- dried amorphous SiO$_2$ substrate with exposed, strained silicon sites and 1.4 × 10¹⁴ free OH groups per cm², Cl atom (in CH3AlCl; bonded to Al; accepting an H bond from O) of reacted AlMe2Cl (split into CH3AlCl (on O) and CH3 (on Si)), coverage 0.69 per nm²: r²SCAN ΔSCF on r²SCAN+rVV10 geometries (remark: its lab check passed, but had no case like this; one small patch, and a learned potential made the glass; the surface is metastable, as it has a lower form; other products may be lower) Cl 2p3/2 core-electron binding energy (CEBE) from the adsorbate-free substrate's vacuum level on a scale anchored to one measured line 205.60 eV
- Co monomer at a B step, the kind with triangular microfacets, on Co(0001): transition-state theory on r²SCAN+rVV10 with RPBE's prefactor (remark: this method missed its lab check on barriers; only a scale, as the barrier is under 3 kT) Γ$_{hop}$ per path on the terrace at 25 °C 6.6e+11 s⁻¹, Γ$_{hop}$ per path on the terrace at 100 °C 8.7e+11 s⁻¹, Γ$_{hop}$ per path on the terrace at 250 °C 1.2e+12 s⁻¹, Γ$_{hop}$ per path on the terrace at 400 °C 1.4e+12 s⁻¹
- amorphous indium gallium zinc oxide with an atomic ratio of In:Ga:Zn = 2:1:2, Zn atom (with a share of the trapped electrons; neighbours O at 1.92, 1.97 and 2.08 Å; nearest metal Zn at 2.41 Å; 2.92 Å from the defect) at an O vacancy holding one H (charge -1; as H on metal; the missing O was bonded to 2 In and 2 Zn; nearest metals In at 2.2 Å, In at 2.2 Å, Zn at 2.5 Å, Zn at 2.9 Å and Zn at 3.0 Å): r2SCAN meta-GGA (remark: not checked against measurements; a learned potential made the glass; it may ionize in a larger cell; metals trap two of the electrons, and in HSE06 such forms are almost never as stable as charge +1; includes a lasting rearrangement of the glass; without the cell's charged background, about 0.2 eV higher per unit of positive charge; with the core hole its sign may differ) initial-state Zn 1s core-level binding energy shift relative to the Zn average in the defect-free film 0.42 eV, initial-state zinc 1s core-electron binding energy minus that of the same atom without the defect 0.37 eV
- surface decomposition of SiI$_3$* to SiI$_2$* + I* on the Si termination of NiSi$_2$(111): RPBE//rev-vdW-DF2 (remark: an earlier saddle may be higher; no saddle was found on the path; a reactant or product has no intact minimum) energy of the highest point on the proposed path relative to the adsorbed reactant 0.32 eV
- SiH3(NEt2) adsorbed on β-Si3N4(0001) with 6.0 NH2 and 6.0 NH per nm², coverage 0.67 per nm², intact: r²SCAN+rVV10 smallest interatomic distance between non-bonded adsorbate Si and surface H atoms 2.93 Å, maximum adsorption-induced Si–N bond length change -0.011 Å
- thermal ALD of Ru on Ru(0001) from Ru(acac)3, then HCOOH, doses: 10 Pa for 2 s then 100 Pa for 10 s, with 5 s purges, acac: acetylacetonate: a mean-field microkinetic model on r²SCAN+rVV10//rev-vdW-DF2 (worse than guessing on published processes) (remark: this model missed its lab check; the model has no sink for the precursor's carbon, so any that stays limits growth; self-limited growth, with solid C favoured) net Ru GPC at 300 °C 0.20 atoms/nm²
- GaN(0001), with OH on three in four of the top Ga atoms and H2O on the rest, band of the torsion of OH2 bonded to Ga (the 2nd highest in wavenumber of 3 such; one mode per cell), 1.0 nm² cell: r²SCAN+rVV10 (remark: not checked against measurements; the slab has an unscreened polarization field) IR intensity per cell from the dynamic dipole normal to the surface 0.0 km/mol
- amorphous indium gallium zinc oxide with an atomic ratio of In:Ga:Zn = 1:4:1, O atom (of a hydroxyl; neighbours Ga at 1.96 Å (which has 5 O), In at 2.26 Å (6 O); H at 0.993 Å; 0.99 Å from the defect) at interstitial H (charge -1; as a hydroxyl; nearest metals Ga at 2.6 Å, In at 2.7 Å, In at 2.8 Å, In at 2.9 Å and Zn at 2.9 Å): HSE06 ΔSCF on r²SCAN geometries (remark: a learned potential made the glass; metals trap two of the electrons, and in HSE06 such forms are almost never as stable as charge +1; includes a lasting rearrangement of the glass; without the cell's charged background, about 0.2 eV higher per unit of positive charge) O 1s BE shift vs. mean O BE of the defect-free film -0.10 eV
- the gas-phase dissociative ionization e⁻ + InH2Et → InHEt⁺ + H + 2 e⁻: PBE0-D3(BJ)//ωB97X-D3(BJ) (remark: not checked against measurements) thermodynamic threshold (T = 0 K) 9.00 eV
- a shorted capacitor of polar (Pca21) Hf0.5Zr0.5O2 (001) between Mo(110) electrodes, 8 cation planes thick, ordered alloy, bcc Mo strained to fit the film, abrupt single-domain model, polarization counted from cubic fluorite, with 1/2 H added for each outermost cation at its top interface, polarized toward the top interface, planes counted from the interface that the polarization points away from: r²SCAN+rVV10 (remark: not checked against measurements) DOS(E$_F$) of cation plane 7 0.0066 per eV per cation, DOS(E$_F$) of cation plane 8 0.15 per eV per cation
- S segregated at the Σ3 (111)[1$\bar{1}$0] symmetric tilt grain boundary in fcc Rh, one solute atom per 0.75 nm²: DFT (PBEsol) (remark: the same calculation in r2SCAN missed its lab check) segregation energy at the most stable site, relative to a substitutional site in bulk Rh (negative = favorable segregation) -0.10 eV
- bare TiN(100) surface, C atom (bonded to 2 H, O and C) of intact adsorbed SiMe3(OEt), coverage 0.86 per nm²: r²SCAN ΔSCF on r²SCAN+rVV10 geometries (remark: not checked against measurements; the hole is probably overscreened in this small cell) core-level C 1s binding-energy shift (relative to C bonded to 2 H, O and C in gaseous SiMe3(OEt), after adding the adsorbate-free surface's work function) -1.29 eV, final-state (screening) part of the C 1s shift (relative to C bonded to 2 H, O and C in gaseous SiMe3(OEt), after adding the adsorbate-free surface's work function) -2.18 eV
- H⁻ production by DEA to gas-phase AlH$_3$(C$_2$H$_4$) with AlH$_2$(C$_2$H$_4$) as the neutral fragment: ωB97M-V//ωB97X-D3(BJ) (remark: not checked against measurements) thermodynamic threshold (T = 0 K) 2.10 eV
- one N atom replacing one O atom in amorphous Ga-Zn oxide (Ga:Zn atomic ratio 1:2), at an O site originally bonded to Ga at 1.87 Å, Zn at 1.99 Å, Zn at 2.20 Å, Zn at 2.21 Å: DD-PBE0 (remark: a learned potential made the glass; not checked against measurements, and a related check on crystals missed; a single hole may be bound too weakly; one site in one model) (+/0) thermodynamic transition level below the conduction band edge 2.32 eV, (0/-) thermodynamic transition level below the conduction band edge 1.57 eV, (+/0) thermodynamic transition level above the valence band edge 1.45 eV, (0/-) thermodynamic transition level above the valence band edge 2.20 eV
- Al$_2$O$_3$ in non-crystalline form, one He atom, at one cell's bottleneck, in a ring of 5 Al and 5 O atoms, centred 1.58 Å from the nearest atom of the undisturbed glass, closest contact He to Al 1.74 Å, at the transition state: r²SCAN+rVV10 (remark: a learned potential made the glass; bonds of the glass change) ω$_{harm}$ of the guest (highest mode, fixed host) 970 1/cm, 2nd highest harmonic vibrational wavenumber of the guest in the rigid glass 550 1/cm
- gas-phase reaction Co(dmap)2 + H2O → Co(OH)(dmap) + Hdmap, dmap: 1-dimethylamino-2-propoxo: ωB97M-V//PBE0-D3(BJ) (remark: not checked against measurements) ΔH(298 K) of reaction 89.9 kJ/mol, G(products) − G(reactants) at 298 K and 1 bar 62 kJ/mol, G(products) − G(reactants) at 500 K and 1 bar 44 kJ/mol, G(products) − G(reactants) at 700 K and 1 bar 25 kJ/mol